Formula, Symmetry, Method, Result
yttrium bismuth telluride (YBi3Te6), R3m, Boltzmann equation in r2SCAN+rVV10, "fractional contribution of intermode tunnelling to κph at T = 300 K from the phonon Boltzmann equation in r2SCAN 7.44 %; mean relative phonon linewidth at 300 K (BTE, r2SCAN) 1.99 %; mean κ_lat at T = 300 K obtained by solving the phonon Boltzmann equation with r2SCAN force constants 1.45 W/(m K)"
AgBTeS, Cc, DFT (r2SCAN), density 5.84 g/cm³; E_compound − E_competing phases 215 meV/atom; cohesive energy 3.63 eV per atom